Simulation summary

- MoS2 (molybdenum disulphide) (P63/mmc, no. 194), 2H phase, sheared along [2-1-10] on (0001), remaining stresses zero: r²SCAN+rVV10 gap between the layers (at 0% shear strain) 3.103 Å, gap between the layers (at 1.4% shear strain) 3.104 Å, gap between the layers (at 3.5% shear strain) 3.118 Å, gap between the layers (at 5.2% shear strain) 3.136 Å, gap between the layers (at 6.1% shear strain) 3.147 Å, gap between the layers (at 7% shear strain) 3.162 Å